## ordered Mg0.5Cd0.5S0.25Se0.75 (P3m1, No. 156), +2% equibiaxial strain in (11-20)
r²SCAN results
lowest optical phonon frequency at Γ (imaginary shown as negative): 32.07 cm^-1
average high-frequency dielectric constant: 5.017
static refractive index n(0) averaged over directions: 2.240

## CaGaTaO5 (C2/c, No. 15)
DD-PBE0 results
computed bandgap energy: 6.15 eV

## ordered AlAs0.25Sb0.75 (P-4m2, No. 115)
SCAN0 results
computed bandgap energy: 2.25 eV

## GeSi5C2 (Pmm2)
LDA results
mean density of states in a window of roughly ±0.2 eV centred on E_F: 0.107 states/eV per atom

## strontium metatantalate (P4/mmm, No. 123)
HSEsol results
computed direct band gap: 4.067 eV
experiment: SrTa2O6 (orthorhombic, Pnma): band gap = 4.4 eV

## KInSTe (Cc, No. 9)
GGA-PBEsol results
volume per atom: 33.4 Å³ per atom

## ordered Cs0.25K0.25Li0.5Cl (Cmmm, No. 65)
r²SCAN results
volume per atom: 29.8 Å³ per atom

## K2GaBC2 (C2/m, No. 12)
SG4 results
mean density of states in a window of roughly ±0.4 eV centred on E_F: 0.182 states/eV per atom
mixing energy relative to KBC and KGaC in the P63/mmc structure: 103.2 meV atom⁻¹

## BaMg2Ag4 (I4/mmm, No. 139)
vdW-DF2 results
formation energy per atom: -0.33 eV atom⁻¹

## La4Pd2Zn2BC (I4/mmm, No. 139), under uniaxial strain of -2.4% in the [100] direction
MS0 results
computed bandgap energy: 0.00 eV

## Nb3B4 (Immm, No. 71), under +4.5% shear between [010] and [001]
HSE results
mean density of states in a window of roughly ±0.2 eV centred on E_F: 0.250 states/eV per atom
E_strained − E_unstrained: 16.27 meV atom⁻¹
σ_shear: 11.30 GPa

## HfTaSe2Te2 (P2/m)
LDA results
mean density of states in a window of roughly ±0.2 eV centred on E_F: 0.458 states/eV per atom